HISS predicts that C substituting for Si close to the interface of SiO2 with the polar 4H-SiC surfaces (a-SiO2/4H-SiC(000-1) C-face, interface 2, 5.2 Å into the a-SiO2, site bonded to 4 O) (remark: one site in one model; one charge is only metastable; not converged with the cell's size; the same calculation in HSE06 missed its lab check) has a Fermi level above the 4H-SiC VBM at which charge states 0 and -2 have equal formation energy of 4.36 eV.

HSE predicts that the C interstitial near the Al2O3/4H-SiC(0001) interface (4.4 Å into amorphous Al2O3 from interface 2 (C face, (000-1), of 4H-SiC), bonded to 1 Al + 2 O at charge +2 and to 3 Al + 1 O at charge -2) (remark: one site in one model; a metastable level; includes a wider rearrangement of the stack; not converged with the cell's size; this method missed its lab check) has a Fermi level above the 4H-SiC VBM at which charge states +2 and +1 have equal formation energy of 2.06 eV, a depth of the +2/+1 charge transition level below the conduction band edge of 4H-SiC of 1.08 eV, a (+2/+1) charge transition level above the a-Al2O3 VBM of 4.10 eV, a CTL (+2/+1) depth below the a-Al2O3 CBM of 1.34 eV, a Fermi level above the 4H-SiC VBM at which charge states +1 and 0 have equal formation energy of 0.95 eV and a depth of the +1/0 charge transition level below the conduction band edge of 4H-SiC of 2.18 eV.